First-principles data

| compound | space group | system | theory | E_surf [J m⁻²] |
|---|---|---|---|---|
| BaCu₃O₄ | Cmmm | (121) slab | r2SCAN | 0.85 |
| FeCo₃Ga₂ | P4/mmm | (110) slab | r2SCAN | 1.87 |
| Sc₂OsRh | Fm3̄m | (331) slab | r2SCAN+rVV10 | 2.53 |
| Ca₃FeRhO₆ | R3̄c | (112̄0) slab | r2SCAN | 1.06 |
| MgBeTe2 | I-42d | (103) surface | r2SCAN+rVV10 | 0.61 |
| Rb₃NbTe₂Se₂ | Fmm2 | (331) slab | r2SCAN+rVV10 | 0.28 |
| Hf₃Ni₇ | P1̄ | (010) slab, no spin | r2SCAN | 2.42 |
| Ti₃Rh₅ | Pbam | (010) slab | r2SCAN | 2.41 |
| MnAl₃ | P6̄m2 | (112̄1) slab | r2SCAN | 1.34 |
| Dy₂AsSe | Pmmn | (001) slab | r2SCAN+rVV10 | 1.15 |
| Cs₄CaF₆ | R3̄c | (101̄1) slab | r2SCAN+rVV10 | 0.40 |
| Nb2VSe4 | C2/m | (20-1) surface | r2SCAN+rVV10 | 0.53 |